DFT results

At the HSE06 on r²SCAN geometries level, an O atom (bonded to 1 In and 3 Zn; 3.99 Å from the defect) at an O vacancy holding two H (charge +2; as one H on metal and a hydroxyl; the missing O was bonded to 3 Zn; nearest metals Zn at 1.8 Å, Zn at 2.2 Å, Zn at 2.5 Å, Zn at 3.2 Å and In at 3.7 Å) in amorphous InGaZnO4 (cooled at 270 K/ps) (remark: such values missed their lab check; a learned potential made the glass) shows a ¹⁷O quadrupole coupling C_Q (eQV_zz/h) of -1.02 MHz.